Calculated properties

Formula, Symmetry, Case, Theory, Remark, Result
HfGeO4, P-421m, -, AM05, -, formation enthalpy -2.45 eV/atom
Ti2Ta2Co5Ni, P4mm, -, DFT (LDA), -, net spin moment 0.03 μ_B/atom
TaVO5, P21/m, -, r2SCANh, -, calculated Eg^dir 2.872 eV
ordered NaCl0.8Br0.2, R-3m, -1.2% biaxial strain in the (0001) plane, DFT (LDA), -, me* 0.36 m₀
GaAl4As5, I-4, -, GFN1-xTB (tight binding), without LO-TO splitting, highest Γ-point phonon frequency 341 cm-1
GeSiO4, P321, at 3 GPa, HSE06@PBE, -, calculated Eg^dir 6.119 eV
Y3Ni13B2, P6/mmm, +1.5% biaxial strain in the (0001) plane, DFT-PBEsol, -, density of states within about 0.4 eV of the Fermi energy 0.805 states/eV per atom; spin polarization near EF -13.31 %; maximum local spin moment 0.218 Bohr magnetons; energy relative to the unstrained structure 5.056 meV per atom; average of the two in-plane principal stresses (tension taken as positive) 4.329 GPa
YSc2AlN4, Pm, on the lattice of YGa2AlN4, DFT-PBEsol, -, average nearest-neighbor distance ⟨dNN⟩ 1.949 Å; average distance from the Sc site to its 4 nearest neighbors 2.025 Å